First-principles data

compound & space group & system & functional & remark & CBM depth below vacuum [eV] & measured \\
\hline
zinc-blende GaAs & F-43m & (110) surface, 10.2 Å film & HSE06@PBE & - & 3.9 & electron affinity 4.07 eV (single crystal, (110) face, photoelectric threshold minus gap) \\
ordered InP0.5Sb0.5 & P3m1 & (11-20) surface, thickness t = 17.8 Å & PBEsol & - & 4.4 & - \\
C (carbon) & - & As on a lattice site (As_C) in a sheet, sublattice concentration 1/32 & HSE06 & doubtful & 3.9 & - \\
ordered Sb2Se1.5Te1.5 & P2/m & atomically thin sheet, 2 monolayers & r²SCAN+rVV10 & - & 4.7 & - \\
H2CdO2 & - & sheet & PBE0@PBE & - & 1.5 & - \\
Al2NP & R3m & (11-20) surface, thickness t = 8.7 Å & vdW-DF & - & 4.1 & - \\
GaInS2Te & Imm2 & (010) surface, thickness t = 15.0 Å & HSE06 & - & 3.0 & - \\
Pb2SnSe3 & Immm & (100) surface, 4.3 Å film & RPBE & - & 3.0 & - \\
AlBN2 & - & atomically thin sheet & rSCAN & - & 1.7 & - \\
SnGeO4 & Cmmm & (010) surface, 10.0 Å film & PBE & - & 6.4 & - \\
double perovskite MoZnBa2O6 & - & (110) surface, thickness t = 11.6 Å & r²SCAN & - & 3.5 & - \\
rhombohedral aluminum carbide & - & (11-20) surface, thickness t = 5.0 Å & WC & - & 4.4 & - \\
magnesium cadmium zinc sulfide (MgCdZn2S4) & P3m1 & (11-20) surface, thickness t = 7.8 Å & r²SCAN & - & 3.4 & - \\
ordered CdS0.6Se0.4 & R3m & (11-20) surface, thickness t = 6.4 Å & PBE & - & 4.2 & - \\
quartz (silica) & P3121 & (10-10) surface, thickness t = 11.6 Å & HSE06@PBE & - & 4.5 & SiO2 (amorphous): electron affinity 0.9 eV (298 K) \\
Si (silicon) & - & (111) surface, H-capped slab of thickness 12.6 Å & PBEsol & - & 3.7 & - \\
ZrO2 (zirconia) & P42/nmc & (100) surface, thickness t = 7.2 Å & vdW-DF & - & 2.7 & ZrO2 (phase not stated): electron affinity 2.07 eV \\
ordered Mg0.5Cd0.5Te & P3m1 & (11-20) surface, thickness t = 9.1 Å & PBEsol & - & 3.6 & - \\
w-BN & P63mc & (11-20) surface, 5.1 Å film & SCAN & - & 2.4 & BN (cubic, F-43m): electron affinity -0.3 eV \\
zinc-blende GaP & F-43m & (110) surface, 7.7 Å film & PBE+D4 & - & 4.1 & electron affinity 3.45 eV (single crystal, (110) face, cleaved surface, approximate preliminary value, photoemission) \\
WSe2 (tungsten diselenide) & - & atomically thin sheet & HSE06@PBE & - & 3.1 & - \\
anatase hafnium oxide & - & (001) surface, thickness t = 10.6 Å & PBE & - & 2.4 & HfO2 (phase not stated): electron affinity 2.7 eV \\
gallium scandium aluminum nitride (Ga3ScAl2N6) & P31m & (10-10) surface, thickness t = 14.6 Å & PBE & - & 3.7 & - \\
LaSH & P4/nmm & (100) surface, thickness t = 8.1 Å & HSE06@PBE & - & 2.3 & - \\
SnGeBr2I2 & P2/m & atomically thin sheet, 2 monolayers & r²SCAN+rVV10 & - & 4.1 & - \\
indium gallium aluminum phosphide (InGaAlP3) & Cm & (010) surface, thickness t = 3.9 Å & LDA & - & 3.9 & - \\
AlGa2B3N6 & Cm & (010) surface, 8.6 Å film & LDA & doubtful: the cells may differ in a second way, such as a distortion that only some of them made, so their differences needn't come from the stated change & 3.5 & - \\
Mg2SnO4 & Pbam & (100) surface, 7.8 Å film & PBE+D3 & - & 4.9 & - \\
2H β-gallium selenide & - & atomically thin sheet, 2 monolayers & PBE+D3 & - & 3.8 & GaSe (phase not stated): electron affinity 3.35 eV \\
cuprite-type silver oxide & - & (111) surface, thickness t = 8.3 Å & r²SCAN & - & 4.4 & - \\
titanium tin sulfide (TiSnS4) & Imma & (110) surface, thickness t = 10.0 Å & RPBE & - & 5.2 & - \\
ordered Cd0.5Zn0.5Te & R3m & (11-20) surface, thickness t = 6.8 Å & HSE06@PBE & - & 3.5 & - \\